Q: What does DFT-r2SCAN give for SrNp(PO4)2 (space group Cmce)?
A: The electron density of states mass is 11 m_e, the effective density of conduction states at 300 K is 9.5e+20 per cm³, the distance to the next conduction band of its spin is 0.00 eV, the hole density of states mass is 29 m_e, the effective density of valence states at 300 K is 3.8e+21 per cm³ and the distance to the next valence band of its spin is 0.00 eV.